DFT results

cubic TiFeCo4 (#216) was studied in DFT-PBEsol (remark: doubtful), where its magnetic moment per atom equals 1.2 μB/atom. rhombohedral MoNi3Ag4 (#160) was studied in DFT-r2SCAN, where its magnetic moment per atom equals 0.2 μB/atom. Within mBEEF, tetragonal Zr2CoAu3 (#99) is found to have a magnetic moment per atom of 0.1 μB/atom. cubic BaSrCaFeO6 (#216) was studied in DFT-PBEsol, where its magnetic moment per atom equals 0.4 μB/atom.